* CaMgTe2 (#115): r2SCAN density 3.416 g/cm³, mean distance to the nearest neighbour 2.881 Å, mean distance from Mg to its 4 nearest neighbours 2.824 Å, mean distance from Ca to its 4 nearest neighbours 3.052 Å
* BeZnGe2As4 (#82): HSE06 density 5.083 g/cm³, mean distance to the nearest neighbour 2.337 Å, lattice constant a 5.538 Å, lattice constant c 11.06 Å, mean distance from Zn to its 4 nearest neighbours 2.441 Å, mean distance from Be to its 4 nearest neighbours 2.275 Å
* La3LuAg4O4 (I4mm): r2SCAN density 7.405 g/cm³, mean distance to the nearest neighbour 2.475 Å, lattice constant a 5.621 Å, lattice constant c 15.44 Å, mean distance from La to its 4 nearest neighbours 2.365 Å, mean distance from Lu to its 4 nearest neighbours 2.180 Å
* NaAg2AlCl6 (#146): r2SCAN density 3.549 g/cm³, mean distance to the nearest neighbour 2.434 Å, lattice constant a 6.672 Å, lattice constant c 17.42 Å, mean distance from the Al site to its 6 nearest neighbours 2.340 Å
* Sc2PdSi2 (P4/mbm): r2SCAN density 4.958 g/cm³, mean distance to the nearest neighbour 2.558 Å, lattice constant a 6.363 Å, lattice constant c 4.177 Å, mean distance from the Pd site to its 4 nearest neighbours 2.477 Å
* HfScCu (I4mm): r2SCAN density 8.381 g/cm³, mean distance to the nearest neighbour 2.806 Å, lattice constant a 3.174 Å, lattice constant c 11.29 Å, mean distance from the Sc site to its 13 nearest neighbours 3.095 Å
* Rb2AcYTe4 (#10): r2SCAN density 5.063 g/cm³, mean distance to the nearest neighbour 3.307 Å, lattice constant a 8.160 Å, lattice constant b 4.701 Å, lattice constant c 8.944 Å, β of the conventional cell 107.6 °
* MgSc2SnN4 (#121): r2SCAN density 4.209 g/cm³, mean distance to the nearest neighbour 2.091 Å, lattice constant a 4.869 Å, lattice constant c 9.617 Å, mean distance from the Sn site to its 4 nearest neighbours 2.083 Å
* Ni2CuAl (#47): r2SCAN density 7.664 g/cm³, mean distance to the nearest neighbour 2.461 Å, lattice constant a 2.703 Å, lattice constant b 3.151 Å, lattice constant c 5.288 Å, mean distance from the Ni site to its 12 nearest neighbours 2.532 Å
* Lu3Cu2AgO6 (#12): HSE06 density 7.859 g/cm³, mean distance to the nearest neighbour 1.977 Å, lattice constant a 5.969 Å, lattice constant b 10.31 Å, lattice constant c 6.198 Å, β of the conventional cell 108.5 °
* ordered RhAsSe0.25S0.75 (#8): r2SCAN density 7.131 g/cm³, mean distance to the nearest neighbour 2.368 Å, lattice constant a 9.566 Å, lattice constant b 7.367 Å, lattice constant c 7.531 Å, β of the conventional cell 128.9 °
* Ag2CdS4 (#88): r2SCAN density 5.367 g/cm³, mean distance to the nearest neighbour 2.428 Å, lattice constant a 6.806 Å, lattice constant c 12.19 Å, mean distance from the S site to its 2 nearest neighbours 2.390 Å
* NiPt3 (#166): PBEsol density 19.12 g/cm³, mean distance to the nearest neighbour 2.704 Å, mean distance from Ni to its 12 nearest neighbours 2.704 Å
* ordered Hg0.5Mg0.5Se (#26): r2SCAN density 5.704 g/cm³, mean distance to the nearest neighbour 2.601 Å, lattice constant a 4.309 Å, lattice constant b 7.380 Å, lattice constant c 7.010 Å, mean distance from the Mg site to its 4 nearest neighbours 2.576 Å
* Cu2HfSTe2 (#12): r2SCAN density 7.067 g/cm³, mean distance to the nearest neighbour 2.479 Å, lattice constant a 19.54 Å, lattice constant b 3.988 Å, lattice constant c 7.228 Å, β of the conventional cell 98.42 °
* YLu3Ni4Sb4 (P-43m): r2SCAN density 9.076 g/cm³, mean distance to the nearest neighbour 2.699 Å, lattice constant a 6.252 Å, mean distance from Y to its 4 nearest neighbours 2.731 Å, mean distance from Lu to its 4 nearest neighbours 2.699 Å
* Hf2TiNi (#99): PBEsol density 11.26 g/cm³, mean distance to the nearest neighbour 2.711 Å, lattice constant a 3.076 Å, lattice constant c 7.226 Å, mean distance from the Hf site to its 13 nearest neighbours 3.017 Å
* ordered InTe0.5Se0.5 (#160): r2SCAN+D3(BJ) density 5.531 g/cm³, mean distance to the nearest neighbour 2.742 Å, lattice constant a 4.177 Å, lattice constant c 26.00 Å, mean distance from the In site to its 4 nearest neighbours 2.758 Å
* Hf4Al2CF (P-3m1): r2SCAN density 9.983 g/cm³, mean distance to the nearest neighbour 2.508 Å, lattice constant a 3.169 Å, lattice constant c 15.28 Å
* Na2HgCl4 (Cmmm): r2SCAN density 3.644 g/cm³, mean distance to the nearest neighbour 2.723 Å, lattice constant a 7.952 Å, lattice constant b 11.25 Å, lattice constant c 3.957 Å, mean distance from Cl to its 4 nearest neighbours 2.768 Å
* ordered InSiTe0.5S2.5 (#8): r2SCAN+D3(BJ) density 4.052 g/cm³, mean distance to the nearest neighbour 2.272 Å, lattice constant a 6.421 Å, lattice constant b 10.89 Å, lattice constant c 6.725 Å, β of the conventional cell 90.02 °
* ordered Zr0.25Hf0.75N (#139): r2SCAN density 12.11 g/cm³, mean distance to the nearest neighbour 2.256 Å, lattice constant a 4.542 Å, lattice constant c 9.077 Å, mean distance from the Hf site to its 6 nearest neighbours 2.267 Å
* Mg2AlSi (#38): r2SCAN density 2.161 g/cm³, mean distance to the nearest neighbour 2.618 Å, lattice constant a 3.959 Å, lattice constant b 4.144 Å, lattice constant c 9.713 Å, mean distance from the Al site to its 9 nearest neighbours 2.816 Å
* Ca3Hf2ZrO9 (#65): HSE06 density 5.746 g/cm³, mean distance to the nearest neighbour 2.143 Å, lattice constant a 5.780 Å, lattice constant b 17.49 Å, lattice constant c 4.073 Å, mean distance from the Ca site to its 12 nearest neighbours 2.900 Å
* Mg2HgSTe2 (#44): r2SCAN density 4.860 g/cm³, mean distance to the nearest neighbour 2.658 Å, lattice constant a 4.447 Å, lattice constant b 4.464 Å, lattice constant c 18.47 Å, mean distance from the Mg site to its 4 nearest neighbours 2.709 Å
* ordered TiTe0.75Se0.25 (#5): r2SCAN density 6.702 g/cm³, mean distance to the nearest neighbour 2.708 Å, lattice constant a 5.086 Å, lattice constant b 12.52 Å, lattice constant c 5.083 Å, β of the conventional cell 90.03 °
* Cd6SSe2Te3 (Pm): r2SCAN density 5.527 g/cm³, mean distance to the nearest neighbour 2.667 Å, lattice constant a 7.703 Å, lattice constant b 4.464 Å, lattice constant c 10.90 Å, β of the conventional cell 90.36 °
* Na4H4TeS3 (P1): PBEsol density 2.507 g/cm³, mean distance to the nearest neighbour 1.845 Å, lattice constant a 4.992 Å, lattice constant b 6.662 Å, lattice constant c 6.945 Å, mean distance from the Na site to its first shell of neighbours 2.603 Å
* ordered Cd0.25Hg0.25Zn0.5Se (#8): HSE06 density 6.047 g/cm³, mean distance to the nearest neighbour 2.522 Å, lattice constant a 15.48 Å, lattice constant b 4.178 Å, lattice constant c 7.277 Å, β of the conventional cell 117.6 °
* Sr2MgP2 (#36): r2SCAN density 3.222 g/cm³, mean distance to the nearest neighbour 2.770 Å, lattice constant a 4.335 Å, lattice constant b 16.42 Å, lattice constant c 7.575 Å, mean distance from Sr to its 7 nearest neighbours 3.215 Å
* BaGa2O4 (#88): r2SCAN density 5.775 g/cm³, mean distance to the nearest neighbour 1.991 Å, lattice constant a 6.328 Å, lattice constant c 9.786 Å, mean distance from the Ga site to its 4 nearest neighbours 1.904 Å
* Ca2ZnSnN (#123): r2SCAN density 4.512 g/cm³, mean distance to the nearest neighbour 2.443 Å, lattice constant a 5.177 Å, lattice constant c 3.821 Å, mean distance from the Zn site to its 2 nearest neighbours 1.911 Å